Relaxed structures from a DFT study of W on Si's site in SiC (F-43m); 3C polytype

They can include metastable forms, forms that only their symmetry keeps from distorting, and reference structures, such as a clean host or a free molecule. Many lattices were held, and may come from another functional. Learned potentials proposed many of the starting structures, and made any amorphous part.

A supercell with the defect (108 C, 107 Si and 1 W atoms, net moment 2 μB), relaxed in HSE06:
216
Lattice="0 13.0701 0 -13.0701 0 0 0 0 13.0701" pbc="T T T"
Si -8.712 0 0
Si -4.358 0 0
Si -10.865 2.205 0.002
Si -6.535 2.179 0
Si -8.704 4.367 0
Si -4.367 4.367 0
Si 0 4.358 0
Si -10.891 6.535 0
Si -6.535 6.535 0
Si -2.179 6.535 0
Si -8.703 8.703 0
Si -4.367 8.703 0
Si 0 8.712 0
Si -6.535 10.891 0
Si -2.207 10.863 0.002
W -0.004 13.067 0.004
C -7.624 1.09 1.09
C -3.271 1.091 1.091
C -9.782 3.288 1.093
C -5.448 3.27 1.091
C -1.091 3.271 1.091
C -11.98 5.446 1.09
C -3.27 5.448 1.091
C -7.62 5.45 1.091
C -9.8 7.622 1.091
C -5.451 7.619 1.091
C -1.09 7.624 1.09
C -11.979 9.799 1.091
C -7.622 9.8 1.09
C -3.289 9.781 1.094
C -9.799 11.979 1.091
C -5.446 11.98 1.09
C -11.9 1.17 1.17
C -1.174 11.897 1.174
Si -10.864 0.002 2.205
Si -6.535 0 2.179
Si -13.068 2.206 2.205
Si -8.707 2.182 2.183
Si -4.361 2.181 2.181
Si -10.888 4.363 2.183
Si -6.535 4.359 2.18
Si -2.181 4.361 2.181
Si -8.711 6.535 2.18
Si -4.359 6.534 2.18
Si 0 6.535 2.179
Si -10.889 8.709 2.181
Si -6.536 8.711 2.18
Si -2.183 8.706 2.183
Si -8.709 10.889 2.181
Si -4.364 10.887 2.183
Si -0.002 10.863 2.207
Si -2.207 13.068 2.207
C -9.782 1.093 3.288
C -5.448 1.09 3.27
C -1.091 1.091 3.271
C -11.977 3.288 3.288
C -7.622 3.271 3.271
C -3.269 3.269 3.269
C -9.799 5.449 3.271
C -5.446 5.446 3.269
C -1.091 5.448 3.27
C -11.98 7.622 3.27
C -7.624 7.624 3.269
C -3.271 7.621 3.271
C -9.801 9.801 3.269
C -5.449 9.799 3.271
C -1.094 9.781 3.289
C -11.979 11.979 3.271
C -7.622 11.98 3.27
C -3.289 11.976 3.289
Si -8.704 0 4.367
Si -4.367 0 4.367
Si 0 0 4.358
Si -10.888 2.182 4.364
Si -6.535 2.18 4.359
Si -2.181 2.181 4.361
Si -8.712 4.359 4.359
Si -4.358 4.358 4.358
Si 0 4.367 4.367
Si -10.89 6.535 4.359
Si -6.535 6.535 4.358
Si -2.18 6.535 4.359
Si -8.712 8.712 4.358
Si -4.359 8.711 4.359
Si 0 8.703 4.367
Si -10.889 10.889 4.361
Si -6.536 10.89 4.359
Si -2.183 10.887 4.364
C -11.98 1.09 5.446
C -3.27 1.09 5.448
C -9.799 3.271 5.449
C -5.446 3.269 5.446
C -1.091 3.27 5.448
C -7.624 5.446 5.447
C -3.269 5.446 5.446
C -9.801 7.624 5.446
C -5.447 7.623 5.447
C -11.98 9.8 5.448
C -7.624 9.801 5.446
C -3.271 9.799 5.449
C -9.8 11.98 5.448
C -1.09 11.98 5.446
C -7.619 1.091 5.451
C -11.979 5.451 5.451
C -1.091 7.619 5.451
C -5.451 11.979 5.451
Si -10.891 0 6.535
Si -6.535 0 6.535
Si -2.179 0 6.535
Si -8.711 2.18 6.536
Si -4.359 2.18 6.535
Si 0 2.179 6.535
Si -10.89 4.359 6.535
Si -6.535 4.358 6.535
Si -2.181 4.359 6.535
Si -8.712 6.535 6.535
Si -4.358 6.535 6.535
Si 0 6.535 6.535
Si -10.89 8.711 6.535
Si -6.535 8.712 6.535
Si -2.18 8.711 6.536
Si -8.711 10.89 6.535
Si -4.359 10.89 6.536
Si 0 10.891 6.535
C -9.8 1.09 7.622
C -5.451 1.091 7.619
C -1.09 1.09 7.624
C -11.98 3.27 7.622
C -7.624 3.269 7.624
C -3.271 3.271 7.622
C -9.801 5.446 7.624
C -5.447 5.446 7.624
C -1.091 5.45 7.62
C -11.979 7.619 7.619
C -7.624 7.623 7.624
C -3.269 7.624 7.624
C -9.799 9.799 7.621
C -5.446 9.801 7.624
C -1.09 9.8 7.622
C -11.98 11.98 7.624
C -7.62 11.979 7.62
C -3.27 11.98 7.622
Si -8.704 0 8.704
Si -4.367 0 8.704
Si 0 0 8.712
Si -10.889 2.181 8.71
Si -6.535 2.18 8.711
Si -2.183 2.182 8.707
Si -8.712 4.358 8.712
Si -4.359 4.359 8.712
Si 0 4.367 8.704
Si -10.89 6.535 8.711
Si -6.535 6.535 8.712
Si -2.181 6.535 8.711
Si -8.711 8.711 8.711
Si -4.358 8.712 8.712
Si 0 8.703 8.703
Si -10.888 10.887 8.707
Si -6.535 10.89 8.711
Si -2.181 10.889 8.709
C -11.979 1.091 9.799
C -7.622 1.09 9.8
C -3.288 1.093 9.782
C -9.801 3.269 9.801
C -5.449 3.271 9.799
C -1.093 3.288 9.782
C -11.98 5.448 9.8
C -7.624 5.446 9.801
C -3.271 5.449 9.799
C -9.799 7.621 9.799
C -5.446 7.624 9.801
C -1.091 7.622 9.8
C -11.977 9.782 9.782
C -7.621 9.799 9.799
C -3.269 9.801 9.801
C -9.782 11.977 9.782
C -5.448 11.98 9.8
C -1.091 11.979 9.799
Si -6.535 0 10.891
Si -2.205 0.002 10.864
Si -8.71 2.181 10.889
Si -4.364 2.182 10.888
Si -0.002 2.205 10.865
Si -10.889 4.361 10.889
Si -6.535 4.359 10.89
Si -2.183 4.363 10.888
Si -8.711 6.535 10.89
Si -4.359 6.535 10.89
Si 0 6.535 10.891
Si -10.888 8.706 10.888
Si -6.535 8.711 10.89
Si -2.181 8.709 10.889
Si -13.068 10.865 10.864
Si -8.707 10.887 10.888
Si -4.361 10.889 10.889
Si -10.865 13.068 10.865
C -1.169 1.17 11.9
C -11.9 11.901 11.9
C -9.799 1.091 11.979
C -5.446 1.09 11.98
C -11.979 3.271 11.979
C -7.622 3.27 11.98
C -3.288 3.288 11.977
C -9.8 5.448 11.98
C -1.09 5.446 11.98
C -5.451 5.451 11.979
C -11.98 7.624 11.98
C -7.619 7.619 11.979
C -3.27 7.622 11.98
C -9.782 9.782 11.977
C -5.448 9.8 11.98
C -1.091 9.799 11.979
C -7.624 11.98 11.98
C -3.271 11.979 11.979
Si -2.205 2.206 13.068
Si -10.864 10.865 13.068
